| Compound | Space group | System | Method | Remark | Highest zone-center phonon [cm⁻¹] |
|---|---|---|---|---|---|
| tetragonal Ba₃GeS₄ | P4/mmm | - | PET-OMat-S (machine-learned potential) | without LO-TO splitting | 299 |
| orthorhombic C₂N₂S₃ | Pnma | on the lattice of C2N2Se3 | rVV10 | without LO-TO splitting | 2114 |